DFT results

Within DFT-HSE06, Cd on C's site in C (Fd-3m) (charge +1, spin 3/2, about Td symmetry, nucleus: C with 4 C at 1.54 to 1.56 Å, 2.55 Å from the atom with the most spin, mean of 12 alike) is found to have a ¹³C isotropic hyperfine parameter a_iso of 2.89 MHz, an axial component b of the carbon-13 hyperfine tensor (A∥ = a + 2b) of -0.39 MHz, a site spin magnetisation (Voronoi-cell integration) of 0.014 electrons, an integrated s spin density inside the atomic PAW sphere of 0.001 electrons and a p-projected spin magnetization within the atom's PAW sphere of 0.009 electrons.
Ga on As's site next to N on As's site in zinc-blende GaAs (F-43m) (charge +1, spin 1/2, about C1 symmetry, nucleus: As with 4 Ga at 2.44 to 2.54 Å, 3.83 Å from the atom with the most spin) was studied in PBEsol on HSE06 geometries (remark: the isotropic part lacks core polarization; in a test radical the isotropic part was over 25% off the all-electron value), where its isotropic part of the ⁷⁵As hyperfine interaction equals 39.9 MHz and its b(⁷⁵As) (anisotropic hf term, A∥ = a + 2b) equals 19.8 MHz.
Within DD-r2SCAN, substitutional vanadium on the Si site neighboring substitutional Ga on the Si site in 4H-carborundum (on the hexagonal site of Si and the quasi-cubic site of Si, net spin 0 μB at charge 0 and 1 μB at charge -1) (remark: such barriers missed their lab check, and real ones can be far lower) is found to have an Eb,n (classical, CC diagram, q = 0 before capture) of 1.53 eV, a Marcus barrier for conduction-band electron capture by the 0 charge state of 1.48 eV, a height of the crossing point above the initial-state minimum in the configuration coordinate diagram, hole capture at q = -1 of 1.40 eV and a Marcus activation energy for hole capture by the defect in charge state -1 of 1.22 eV.
Within r2SCAN+rVV10, a surface Si atom (bonded to Cl, Si and Ge, and to 2 O of the adsorbate; 1.3 Å below the adsorbate-free surface's top heavy atom) beside reacted H2O2 (split into 2 × OH (on Si)) on Si₀.₅Ge₀.₅(100)-(2×1):Cl with one Cl per dimer atom (coverage 0.82 per nm²) (remark: one random arrangement of the alloy; other products may be lower) is found to have a Si–Cl bond length of 2.16 Å, a d_Si-Si of 2.41 Å, a Si–Ge bond length of 2.48 Å, a shortest Si–O bond length to the adsorbate of 1.66 Å and a longest Si–O bond length to the adsorbate of 2.06 Å.